{"formula": "zinc oxide", "case": "Ni dopant on a Zn site, charge 0, spin 1, about Cs symmetry, nucleus: O with 1 Ni at 1.97 Å and 3 Zn at 1.97 to 1.98 Å, 1.97 Å from the atom with the most spin, mean of 2 alike", "xc": "PBEsol on HSE06 geometries", "isotropic hyperfine parameter a for ¹⁷O [MHz]": -7.55, "¹⁷O dipolar hyperfine coupling T (A∥ = a_iso + 2T) [MHz]": -8.55, "e²qQ/h for ¹⁷O [MHz]": -1.39, "spin-up minus spin-down electron count in the atom's Voronoi cell [electrons]": 0.135}
{"formula": "AlGaSb2", "sg": "P-4m2", "case": "Ir dopant on a Ga site, atomically ordered alloy, growth limit most favourable to defect formation, iridium and gallium chemical potentials of -1.59 and -0.41 eV, respectively, measured from the elements", "xc": "r2SCAN+rVV10 with HSE06 band edges", "remark": "the defect may not keep this charge in a larger cell; not checked against measurements", "defect formation energy at the valence band maximum (q = +2) [eV]": 3.44}
{"formula": "ferroelectric Pca2_1 Hf0.5Zr0.5O2(001) film sandwiched between N-terminated TiN(111) electrodes under short-circuit conditions", "case": "single-domain ordered alloy with 8 cation layers, abrupt contacts to rock-salt TiN strained to the film's lattice, zero of polarization at cubic fluorite, polarized toward the top contact, where 1/2 H is added per outermost cation", "xc": "RPBE on r2SCAN+rVV10 geometries", "remark": "not checked against measurements; an electrode reconstructed; an electrode reconstructed in the reference capacitor; includes any change in the interface's reconstruction", "H uptake energy of the interface relative to the stoichiometric interface and H2 at 0 K, uncorrected [eV per H added]": -0.33}
{"formula": "zirconium silicate", "sg": "I4_1/amd", "case": "defect pair of H in an interstitial position and a La dopant on a Zr site, charge +2, spin 1, about C1 symmetry, nucleus: H with 1 O at 0.99 Å and 1 La at 2.67 Å, part of the defect, 6.53 Å from the atom with the most spin", "xc": "DD-PBE0 on HSE06 geometries", "remark": "the defect's images may have set the spin's place", "¹H isotropic hyperfine coupling constant [MHz]": -0.02, "¹H dipolar hyperfine coupling T (A∥ = a_iso + 2T) [MHz]": 0.20, "spin-up minus spin-down electron count in the atom's Voronoi cell [electrons]": 0.000}
{"formula": "near-interface Ge dangling bond with two Si and one Ge back-bonds at SiO2 on strain-relaxed Si0.5Ge0.5(001)", "case": "0.5 Å into the Si0.5Ge0.5 from interface 2, total charge +1, reaction: Ge-H + H in a bond of the channel → bare Ge + H2", "xc": "HISS", "remark": "one path at one site in one model; the reactants have a lower arrangement; the same calculation in HSE06 missed its lab check", "activation barrier in the forward direction [eV]": 1.06, "ΔE = E_final − E_initial [eV]": 0.22}
{"formula": "hydroxylated α-cristobalite SiO2(101) with 4.9 single silanols per nm²", "case": "reaction O-WCl4* + N2H4 → O-WCl3(NHNH2)* + HCl (co-reactant's ligand exchange; following O-H* + WCl5 → O-WCl4* + HCl; the grafted W is bonded to one O and one OH of the surface), 1.63 nm² simulation cell", "xc": "r2SCAN+rVV10", "remark": "the saddle may be that of another motion", "lower bound on the magnitude of the imaginary frequency at the transition state [cm^-1]": 314}
{"formula": "gaseous AsOI2", "case": "name: diiodooxoarsenic", "xc": "G0W0@ωB97X-D3(BJ)//ωB97X-D3(BJ)", "remark": "not checked against measurements", "ionisation energy of occupied level 1, counted from the highest, degenerate levels grouped [eV]": 9.5, "ionisation energy of occupied level 2, counted from the highest, degenerate levels grouped [eV]": 10.1, "ionisation energy of occupied level 3, counted from the highest, degenerate levels grouped [eV]": 10.3, "ionisation energy of occupied level 4, counted from the highest, degenerate levels grouped [eV]": 10.3, "ionisation energy of occupied level 5, counted from the highest, degenerate levels grouped [eV]": 10.7, "ionisation energy of occupied level 6, counted from the highest, degenerate levels grouped [eV]": 10.7}
{"formula": "cubic diamond (carbon)", "case": "substitutional Ru dopant, charge -1, spin 1/2, about C3v symmetry, nucleus: C with 4 C at 1.49 to 1.55 Å, 2.7 Å from the atom with the most spin, mean of 3 alike", "xc": "r2SCAN on HSE06 geometries", "spin-up minus spin-down electron count in the atom's Voronoi cell [electrons]": 0.017}
{"formula": "complexation of aqueous [Sb(C2H4NO2)(OH)2(H2O)] by C2H5NO2 to form [Sb(C2H4NO2)2(OH)(H2O)] with loss of H2O", "case": "ligand, in any protonation state: glycinate", "xc": "PBE0-D3(BJ)/SMD//B3LYP-D4 with 12 explicit outer waters", "remark": "not checked against measurements, and ωB97M-V/SMD's mean absolute error on binding constants is 2.5 log units; a species may have a lower form", "decadic logarithm of K_eq at 25 °C": 1.8}
{"formula": "P substituted for one Ti atom 2.2 Å below the TiN(100) surface", "xc": "RPBE on rescaled rev-vdW-DF2 geometries", "remark": "the same calculation in rev-vdW-DF2 missed its lab check on pure metals", "substitution energy of P for Ti (P referenced to gas-phase PH3 minus 3/2 H2, Ti to solid Ti) [eV]": 5.82, "energy of segregation from the corresponding site 4.2 Å deep to this site (negative if favorable) [eV]": -0.02}
{"formula": "titanium monosilicide", "sg": "Pnma", "case": "Re dopant on a Si site", "xc": "r2SCAN meta-GGA", "q_Bader(Re) [e]": -1.64, "Re magnetic moment [μB]": 0, "V_rel [Å^3]": 6.8, "nearest Re–Si separation [Å]": 2.48, "nearest Re–Ti separation [Å]": 2.50}
{"formula": "non-crystalline In–Ga–Zn oxide with [In]:[Ga]:[Zn] = 1:1:4", "case": "O atom (bonded to 1 In, 2 Ga and 1 Zn; 3.77 Å from the defect) at an O vacancy (charge +2; the missing O was bonded to 4 Zn; nearest metals Zn at 1.9 Å, Zn at 2.0 Å, Zn at 2.2 Å, Zn at 2.5 Å and Zn at 3.4 Å)", "xc": "HSE06 on r2SCAN geometries", "remark": "such values missed their lab check; a learned potential made the glass; includes a lasting rearrangement of the glass", "nuclear quadrupole coupling constant C_Q of ¹⁷O [MHz]": 4.23}
{"formula": "missing O atom with N added, near the boundary of amorphous HfO2 on amorphous SiO2 (model 2)", "case": "1.0 Å from interface 1 on the amorphous HfO2 side", "xc": "HISS", "remark": "one site in one model; shallow levels aren't counted; includes a wider rearrangement of the stack; a more oxidized form may be more stable", "thermodynamically stable charge state with E_F at the valence band maximum of amorphous HfO2 [e]": 5, "stable charge q with the Fermi energy at the amorphous HfO2 conduction-band edge [e]": -1}
{"formula": "the reaction RhF6* → RhF5* + F* on Si-terminated MnP-type RhSi(011) (axes b < a < c) precovered with 7.6 I per nm²", "case": "1.58 nm² cell", "xc": "harmonic transition-state theory on r2SCAN+rVV10//rev-vdW-DF2", "remark": "the same calculation in rev-vdW-DF2 missed its lab check on clean surfaces' barriers; the layer rearranges into a higher form than its reference, and a lower one may exist; any barrier to entering the layer is left out; may be too fast, as any rise to the separated fragments isn't counted", "log10 of the probability of reaction per impinging gas molecule at 300 °C, provided the layer does not block it": 0.0}
{"formula": "wurtzite Zn0.67Mg0.33O with S on 2.08% of the anion sites", "case": "stress-free, one quasi-random Zn32Mg16O47S cell", "xc": "r2SCAN+rVV10", "u_avg (wurtzite internal parameter)": 0.3833}
{"formula": "amorphous Ga-Zn oxide (Ga:Zn = 2:1)", "case": "Ga atom (bonded to 5 O; 3.62 Å from the defect) at an O vacancy with one H 2.2 Å away (charge -1; as H on metal; the missing O was bonded to 2 Ga and 1 Zn; the metals nearest to the vacant site are Ga at 1.2 Å, Zn at 1.9 Å, Ga at 2.4 Å, Ga at 2.7 Å and Zn at 3.1 Å)", "xc": "r2SCAN meta-GGA", "remark": "not checked against measurements; a learned potential made the glass; metals trap two of the electrons; without the cell's charged background, about 0.2 eV higher per unit of positive charge; with the core hole its sign may differ", "initial-state chemical shift of the Ga 1s binding energy from its mean in the defect-free film [eV]": 0.02, "initial-state Ga 1s core-level binding energy shift relative to the same atom in the defect-free structure [eV]": -0.10}
{"formula": "clean (010) face of orthorhombic NiSi (Pnma, shortest axis b)", "case": "surface Ni atom (bonded to 6 Si, and to W of the adsorbate; 1.3 Å below the adsorbate-free surface's top heavy atom) beside intact adsorbed WCl5, coverage 0.89 × 10¹⁴ cm⁻²", "xc": "RPBE ΔSCF on r2SCAN+rVV10 geometries", "remark": "its lab check passed, but had no case like this; the thin slab distorts; the surface is metastable, as it has a lower form; its calibration, in a metal, may not carry over; at best metastable, as a reacted form is lower", "E_B(Ni 2p3/2) (E_F = 0, calibrated to one experimental line) [eV]": 853.28}
{"formula": "As2Se3 in non-crystalline form", "case": "one H2O molecule, at the bottleneck in one periodic cell, closest contact 2.66 Å between H of the gas and Se of the glass, opening centred 2.43 Å from the nearest atom of the undisturbed structure", "xc": "r2SCAN+rVV10", "remark": "a learned potential made the glass; a lower path may be missing", "diffusion jump length λ [Å]": 3.1, "Δr_max of the glass atoms (initial to final state of the jump) [Å]": 1.5, "ΔE‡ for that one hop from the shallower to the deeper site (coarser settings) [eV]": 0.08, "hopping barrier for that one jump from its deeper minimum, using coarser settings [eV]": 0.38}
{"formula": "nitrogen-vacancy–sulfur complex near the interface of SiO2-capped polar GaN", "case": "d = 1.3 Å into GaN, interface 1: Ga-polar GaN(0001)/SiO2", "xc": "HSE06 hybrid DFT", "remark": "one site in one model; shallow levels aren't counted; the defect moves or rebonds away from this site", "equilibrium charge state with E_F = E_VBM of GaN [e]": 1, "q (E_F at GaN CBM) [e]": -1}
{"formula": "the aqueous equilibrium [As(C6H4O2)(OH)4]⁻ + C6H6O2 ⇌ [As(C6H4O2)2(OH)2]⁻ + 2 H2O", "case": "ligand, in any protonation state: catecholate", "xc": "r2SCAN-D4/SMD//B3LYP-D4 with no outer waters", "remark": "not checked against measurements, and ωB97M-V/SMD's mean absolute error on binding constants is 9.3 log units", "decadic logarithm of K_eq at 25 °C": 6.3}
{"formula": "gaseous GaMe2(tBu)", "case": "name: (tert-butyl)dimethylgallium", "xc": "G0W0@ωB97X-D3(BJ)//ωB97X-D3(BJ)", "remark": "not checked against measurements", "ionisation energy of occupied level 8, counted from the highest, degenerate levels grouped [eV]": 15.6, "ionisation energy of occupied level 9, counted from the highest, degenerate levels grouped [eV]": 17.9, "ionisation energy of occupied level 10, counted from the highest, degenerate levels grouped [eV]": 21.7, "ionisation energy of occupied level 11, counted from the highest, degenerate levels grouped [eV]": 22.1, "ionisation energy of occupied level 12, counted from the highest, degenerate levels grouped [eV]": 24.9, "ionisation energy of occupied level 13, counted from the highest, degenerate levels grouped [eV]": 25.2}
{"formula": "Cu3Sn", "sg": "Pmmn", "case": "D0a structure, axes b < c < a, in shear on (010) along [001], other stresses relaxed", "xc": "r2SCAN meta-GGA", "normal strain ε_n across the shear plane at γ = 13.1% [%]": 2.5, "normal strain ε_n across the shear plane at γ = 14% [%]": 2.9}
{"formula": "product-side complex in the gas-phase protolytic ligand exchange Pt(NH2)2F4 + NH3 → Pt(NH2)3F3 + HF", "case": "total electron spin 0", "xc": "ωB97X-D3(BJ)", "remark": "spin-contaminated", "scissile Pt–F bond distance [Å]": 3.63, "MBO(Pt–F) for the bond broken during the reaction": 0.02, "scissile H–N bond distance [Å]": 2.62, "MBO(H–N) for the bond broken during the reaction": 0.00, "r(Pt–N) for the bond made in the reaction [Å]": 2.02, "MBO(Pt–N) for the bond formed during the reaction": 0.72}
{"formula": "CH3CH(CH3)NC(CH2)NCH(CH3)CH3* → CH3CH(CH3)NC(CH2)NC(CH3)CH3* + H* on Al/Cu-terminated η2-CuAl(001) (axes b < c < a)", "xc": "r2SCAN+rVV10//rev-vdW-DF2", "remark": "the same calculation in rev-vdW-DF2 missed its lab check", "activation barrier relative to the adsorbed reactant [eV]": 1.44}